Computed values

formula  symmetry  case  functional  remark  result
rhombohedral YScIn2N4  R-3m  -  DFT (PBEsol)  -  hole effective mass m_h* harmonically averaged over directions 0.603 m_0; Hill shear modulus 96.67 GPa; Young's modulus E in the Hill approximation 246.7 GPa; C11 352.1 GPa; C12 113.9 GPa
orthorhombic InAl2As2Sb  Imm2  -  DFT (PBEsol)  -  hole effective mass m_h* harmonically averaged over directions 0.120 m_0
rhombohedral YAlO3  R-3  -  DFT (PBEsol)  -  hole effective mass m_h* harmonically averaged over directions 1.646 m_0; Hill shear modulus 70.22 GPa; Young's modulus E in the Hill approximation 186.3 GPa; C11 304.2 GPa; C12 158.9 GPa; C13 104.9 GPa
monoclinic K2Na2H4Se3S  Cm  -  DFT (PBEsol)  -  hole effective mass m_h* harmonically averaged over directions 0.789 m_0
monoclinic ordered Mg0.5Cd0.25Zn0.25S  Pm  -  r2SCAN meta-GGA  -  hole effective mass m_h* harmonically averaged over directions 0.743 m_0
triclinic ordered Cd0.6Zn0.4S0.6Te0.3Se0.1  P1  -  DFT (PBE)  -  hole effective mass m_h* harmonically averaged over directions 0.257 m_0
orthorhombic HfSiO4  Pmmm  -  LAK  -  hole effective mass m_h* harmonically averaged over directions 2.448 m_0
monoclinic ordered W0.5Mo0.5SSe  Cm  two-dimensional crystal, 2 monolayers  PBE+D3(BJ)  -  hole effective mass m_h* harmonically averaged over directions 1.119 m_0
monoclinic ordered Hf0.5Ti0.5S2  P2/m  -  r2SCAN meta-GGA  -  hole effective mass m_h* harmonically averaged over directions 0.637 m_0
GaScAl2N4  Pm  -  DFT (PBE)  -  hole effective mass m_h* harmonically averaged over directions 2.927 m_0
monoclinic ordered W0.75Mo0.25S1.25Te0.75  Pm  -  GLLB-SC  -  hole effective mass m_h* harmonically averaged over directions 2.514 m_0
monoclinic W3S5Se  Cm  two-dimensional crystal, 2 monolayers  DFT (PBE)  -  hole effective mass m_h* harmonically averaged over directions 1.033 m_0
cubic CsTlSnCl6  F-43m  -  WC  doubtful  hole effective mass m_h* harmonically averaged over directions 1.515 m_0
monoclinic Cd6Se3Te2S  Cm  -  vdW-DF-C09  -  hole effective mass m_h* harmonically averaged over directions 0.187 m_0
triclinic In2GaSe3  P1  -  PBE+D3(BJ)  -  hole effective mass m_h* harmonically averaged over directions 0.138 m_0; Hill shear modulus 16.06 GPa; Young's modulus E in the Hill approximation 40.46 GPa; Poisson's ratio from the Hill-averaged bulk and shear moduli 0.259
monoclinic KCrSb2S7  C2  -  DFT (PBEsol)  -  hole effective mass m_h* harmonically averaged over directions 3.673 m_0; largest on-site spin moment 2.703 μB